First-principles data

We ran PET-OMAD-S (machine-learned potential) on HfK2O6W (#225) and found that its lowest optical-branch frequency at the BZ center (negative for an imaginary mode) is 130.6 cm^-1.
We ran PET-OMat-S (machine-learned potential) on ordered Ta0.5Nb0.5Al3 (#123) and found that its lowest optical-branch frequency at the BZ center (negative for an imaginary mode) is -164.8 cm^-1.
When Ni2Pt (#63) is calculated with PET-OMat-S (machine-learned potential), the lowest optical-branch frequency at the BZ center (negative for an imaginary mode) is 102.5 cm^-1.
When YScCS (P63mc) is calculated with HSE06 hybrid DFT, the lowest optical-branch frequency at the BZ center (negative for an imaginary mode) is 81.36 cm^-1.